{"formula": "HZO", "sg": "Pc, no. 7", "case": "Sr–Y defect pair (SrHf–YZr), polar orthorhombic phase, Hf and Zr in alternate (001) planes, charge -1, atom: Y with 8 O at 2.11 to 3.06 Å, part of the defect", "xc": "PBEsol ΔSCF on r2SCAN geometries", "remark": "such values missed their lab check, which had only other elements", "Y 3d BE shift referenced to the yttrium-on-hafnium defect with charge -1 [eV]": 0.11}
{"formula": "wurtzite aluminum nitride", "sg": "P63mc, no. 186", "case": "Y–Zr defect pair (YAl–ZrAl), charge +1, atom: Y with 5 N at 2.15 to 3.04 Å, part of the defect", "xc": "HSE06 ΔSCF on r2SCAN geometries", "remark": "such values missed their lab check, which had only other elements", "Y 3d BE shift referenced to the yttrium-on-aluminum defect with charge 0 [eV]": 0.57}
{"formula": "baddeleyite-type hafnium oxide", "case": "Nb–Y defect pair (NbHf–YHf), charge 0, atom: Y with 7 O at 2.15 to 2.33 Å, part of the defect", "xc": "PBEsol ΔSCF on r2SCAN geometries", "remark": "such values missed their lab check, which had only other elements", "Y 3d BE shift referenced to the yttrium-on-hafnium defect with charge -1 [eV]": 0.32}
{"formula": "cubic yttrium oxide", "sg": "Ia-3, no. 206", "case": "Ge–N defect pair (GeY–NO), charge 0, on the Y site with 6 O at 2.25 to 2.33 Å, atom: Y with 5 O at 2.17 to 2.41 Å and 1 N at 2.44 Å, 2.4 Å from the defect", "xc": "PBEsol ΔSCF on r2SCAN geometries", "remark": "such values missed their lab check, which had only other elements", "Y 3d binding energy shift with respect to the corresponding site in the pristine bulk [eV]": -0.31, "ΔE_B(Y 3d) relative to the perfect-crystal Y site average [eV]": -0.33}
{"formula": "alpha-SnO", "sg": "P4/nmm", "case": "Na on Sn's site next to Y on Sn's site, charge 0, atom: Y with 4 O at 2.16 to 2.24 Å, part of the defect", "xc": "PBEsol ΔSCF on r2SCAN geometries", "remark": "such values missed their lab check, which had only other elements; less sure, as charge may have moved towards the hole", "Y 3d BE shift referenced to the yttrium-on-tin defect with charge +1 [eV]": -0.35}